Simulation summary

According to r²SCAN, the Sc3Fe2Si3(100) surface (Cmcm) (top layer Sc3Fe2Si3, then Sc3Fe2Si3) has a surface formation energy of 2.02 J/m². According to HSE06, Si at the Ga position in ordered Ga0.875Al0.125Sb (F-43m) (site 4a: 0 0 0) has a donor level (1+/0) above E_v of 0.93 eV and a donor level (1+/0) below E_c of 0.00 eV. At the r2SCAN with HSE06 band edges level, Li on Sr's site in Sr7Zr(BO3)6 (R-3) (site 18f at 0.04 0.46 0.32) (remark: further charges may be stable) shows an acceptor level (0/1−) above E_v of 1.76 eV and an acceptor level (0/1−) below E_c of 4.10 eV. At the r2SCAN with HSE06 band edges level, an interstitial H atom in praseodymium indate perovskite (optimal growth conditions for forming the defect) shows an E_form (E_F at midgap) of 0.54 eV.